Simulation summary

Crystal, Symmetry, Case, Method, Result
Ti2N (titanium nitride), P-3m1, +2.4% shear deformation between [11-20] and [1-100], r²SCAN, average DOS within approximately ±0.2 eV of the Fermi level 0.943 states/eV per atom; average vF 2.342 10⁵ m/s; energy relative to the unstrained structure 3.474 meV atom⁻¹; tangential stress 3.821 GPa
V-W-Rh compound V2WRh, P4/mmm, -, rSCAN, average DOS within approximately ±0.2 eV of the Fermi level 1.077 states/eV per atom
Sc-Ir-Sn compound ScIrSn, F-43m, -, WC, average DOS within approximately ±0.2 eV of the Fermi level 1.155 states/eV per atom; average vF 3.196 10⁵ m/s
Mg-Ru-Ga compound MgRuGa, Pmmm, -, LAK, average DOS within approximately ±0.2 eV of the Fermi level 0.603 states/eV per atom; average vF 4.467 10⁵ m/s